DFT results

Formula  System  Method  Remark  G(INT3) − G(separated reactants) at 25 °C with the bond intact and a new non-water group bound to the metal [kJ mol⁻¹]  Gibbs free energy of the fourth transition state (2 H transfers) relative to the separated reactants at 25 °C [kJ mol⁻¹]  Fourth-intermediate Gibbs energy measured from the separated reactants, with the bond whole and a new group other than water on the metal, 25 °C [kJ mol⁻¹]  Relative free energy ΔG of the Ta–O bond-breaking transition state TS5 at 25 °C (separated reactants taken as zero) [kJ mol⁻¹]  ΔG(separated reactants → product complex) at 25 °C [kJ mol⁻¹]
breaking of the Ta-O bond in a cluster model of Ta2O5, TaO(OH)2-OTaO(OH)2, on reaction with HF2⁻ in the aqueous phase  with 3 extra explicit water molecules and 1 M etchant, route where the new group first attaches to the metal  PBE0-D3(BJ)/SMD//B3LYP-D4  this method missed its lab check; includes the metal's uptake of water; the metal may hold too few waters; forms with a further bridge, which can be much lower, were left out  -127.2  -74.2  -100.6  -67.1  -98.5